Calculated properties

When 3R-stacked bilayer WS2 (AbA BcB) (under a vertical pressure of 0.5 GPa, sites lettered from the bottom, anions in capitals) is calculated with DFT-LDA (remark: not checked against measurements), the valence band maximum relative to the vacuum above is -5.486 eV and the conduction band minimum relative to the vacuum above is -4.199 eV.
We ran ωB97X-D3(BJ) on gaseous Sb(OEt)3 (name: triethoxoantimony) and found that its Hirshfeld charge on the Sb atom is 0.60 e, its least positive Hirshfeld charge on one ethoxo ligand is -0.20 e and its most positive Hirshfeld charge on one ethoxo ligand is -0.19 e.
We ran r²SCAN+rVV10 on the 180° domain wall on the (21-30) plane in wurtzite MgSe (an IDB* with a kink every 2½ cells, whose step moves those kinks) (remark: this method missed its lab check) and found that its expansion across the wall is 9 pm.
When Nb3PbS6 (P6_3/mcm, hexagonal) (r2SCAN structure) is calculated with HSE06 + Boltzmann transport with a constant mean free path (remark: the same calculation in r2SCAN missed its lab check; so anisotropic that a polycrystal's value can lie far from the mean; numerically unsure, as it hardly conducts in one direction), the apparent carrier density from the size of the mean Hall coefficient at 295 K is 0.551 ×10²² cm⁻³.
We ran r²SCAN+rVV10 on rescaled rev-vdW-DF2 geometries on substitutional F on one Sc site 4.8 Å below the Sc-terminated ScSi(010) surface (axes c < a < b, F relaxes off the site) (remark: the same calculation in rev-vdW-DF2 missed its lab check on pure metals) and found that its substitution energy (F taken from gaseous HF minus ½ H2, Sc returned to solid Sc) is 2.34 eV.
We ran r²SCAN+rVV10 on a neutral In atom on Si's site in unpassivated, adsorbate-free Si(001) surface, 2×1 (2.36 nm² cell) (remark: this method missed its lab check; may include the trapping of the dopant's carrier) and found that its segregation energy from the ninth atomic layer to the top atomic layer (negative if favourable) is -1.74 eV, its segregation energy from the ninth atomic layer to the second atomic layer (negative if favourable) is -1.02 eV, its segregation energy from the ninth atomic layer to the third atomic layer (between the dimer rows) (negative if favourable) is -0.62 eV, its segregation energy from the ninth atomic layer to the third atomic layer (under a dimer row) (negative if favourable) is -1.04 eV, its segregation energy from the ninth atomic layer to the fourth atomic layer (between the dimer rows) (negative if favourable) is -0.44 eV and its segregation energy from the ninth atomic layer to the sixth atomic layer (negative if favourable) is -0.11 eV.
We ran r²SCAN+rVV10 on a freestanding (-111)-oriented monoclinic HfO2 (P21/c) thin film with a thickness of 5 cation layers (with 1 NH3 taken up on each face per 44 Å² cell) (remark: not checked against measurements) and found that its mean bond length of O bound to 4 cations (at the surface) is 2.18 Å and its mean Bader charge of O bound to 4 cations (at the surface) is -1.35 e.
We ran scalar-relativistic r²SCAN on an isolated neutral Mg–Os atom pair (lowest electronic state found) and found that its highest occupied orbital energy (0.25 Å apart) is -6.43 eV, its highest occupied orbital energy (0.3 Å apart) is -6.51 eV, its highest occupied orbital energy (0.35 Å apart) is -6.65 eV, its highest occupied orbital energy (0.4 Å apart) is -6.73 eV, its highest occupied orbital energy (0.45 Å apart) is -6.11 eV and its highest occupied orbital energy (0.5 Å apart) is -5.99 eV.